With transition-state theory on HSE06-D3(BJ)//r2SCAN+rVV10, we obtain for the reaction Mo(C6H6)2 → Mo(C6H6)* + C6H6 on a-Si3N4 with 4.3 NH2/nm² and 4.3 NH/nm² (surface cell area 1.16 nm², p = 10 Pa) (remark: not checked against measurements; its edge-sharing tetrahedra may be unusually reactive; one patch of a glass that a learned potential made; the slab has a lower form) an Arrhenius activation energy for product desorption into the gas phase at 250 °C of 0.48 eV and a log10 k in s⁻¹ for the product desorption step at 250 °C of 10.7. Calculations on an O vacancy with added F near the interface of orthorhombic Hf0.5Zr0.5O2(100) on amorphous SiO2 (0.3 Å into the orthorhombic Hf0.5Zr0.5O2 from interface 1) with DFT (r2SCAN) (remark: one site in one model; not checked against measurements) yield a binding energy (positive if bound) relative to interstitial F 5.9 Å into the amorphous SiO2 (Fermi level at the VBM of orthorhombic Hf0.5Zr0.5O2) of 1.62 eV, a binding energy (positive if bound) relative to interstitial F 5.9 Å into the amorphous SiO2 (Fermi level at mid-gap of orthorhombic Hf0.5Zr0.5O2) of 3.06 eV and a binding energy (positive if bound) relative to interstitial F 5.9 Å into the amorphous SiO2 (Fermi level at the CBM of orthorhombic Hf0.5Zr0.5O2) of -0.22 eV. With ωB97X-D3(BJ), we obtain for gaseous RhH(C2H4)(acac)(NH2) (acac: acetylacetonate) a permanent electric dipole moment (μ) of 2.06 D. Calculations on an isolated F⁰–Ir⁰ atom pair (lowest electronic state found, head-on collision, vs. center-of-mass energy) with scalar-relativistic ωB97M-V (remark: not checked against measurements) yield a classical turning point at 1000 eV of 0.504 angstrom and a classical turning point at 3000 eV of 0.3433 angstrom.